Computed values

compound & system & theory & remark & result \\
\hline
V_O–F complex near the a-HfO$_2$/a-Al$_2$O$_3$ interface & at a depth of 1.9 Å in amorphous HfO$_2$ from interface 1 & HSE & one site in one model; the defect moves or rebonds away from this site; a lower structure may be missing; a nearby site is lower; a lower state of another sort isn't counted; not checked against measurements & E$_b$(F) at E$_F$ = E$_V$ of a-HfO$_2$ (vs. free F atom, E$_b$ > 0 means bound) 1.46 eV; binding energy of F relative to a free F atom (positive if bound), Fermi level at midgap of amorphous HfO$_2$ 4.24 eV \\
indium dangling bond with two P neighbours and one O neighbour plus an added F atom, near an Al$_2$O$_3$/InP(001) (In-terminated) interface & within InP at 0.3 Å from interface 2, formed by Al$_2$O$_3$ and the lower InP(001) surface ending in a cation plane & r²SCAN & one site in one model; the defect moves or rebonds away from this site; the site was built around H, so may be tight; a lower structure may be missing; the passivant also bonds to other atoms; not checked against measurements & binding energy with respect to free atomic fluorine (positive if favorable) for a Fermi level at the InP valence band edge 4.41 eV; energy released on binding a free F atom with the Fermi level in the middle of the InP band gap 4.91 eV; E$_b$ vs. free F atom (E$_F$ = E$_c$ of InP, > 0 if bound) 5.41 eV \\
Ga dangling bond (backed by three N) after F addition, near the Si$_3$N$_4$/GaN(1$\bar{1}$00) interface & depth in GaN = 0.6 Å, relative to interface 1 & HSE & one site in one model; the site was built around H, so may be tight; a lower structure may be missing; the passivant also bonds to other atoms; not checked against measurements & energy required to remove the F atom to a free neutral atom at fixed defect charge 0 5.03 eV; energy released on binding a free F atom with the Fermi level in the middle of the GaN band gap 3.57 eV; E$_b$ vs. free F atom (E$_F$ = E$_c$ of GaN, > 0 if bound) 5.03 eV \\
O vacancy with added F near the interface of amorphous Al$_2$O$_3$ on monolayer WSe$_2$ & at a depth of 1.7 Å in amorphous Al$_2$O$_3$ from interface 1 & HISS & one site in one model; a lower structure may be missing; not checked against measurements & binding energy (positive if bound) relative to a free F atom, Fermi level at the VBM of monolayer WSe$_2$ 6.60 eV \\
normal As-As bond with an extra F atom near the Al$_2$O$_3$/GaAs(001) interface with As termination & distance from interface 1 1.0 Å, within GaAs, upper (001) face ending in As and adjoining Al$_2$O$_3$ & r²SCAN & one site in one model; the passivant doesn't stay bonded at the defect; the defect moves or rebonds away from this site; not checked against measurements & energy required to remove the F atom to a free neutral atom at fixed defect charge 0 4.62 eV \\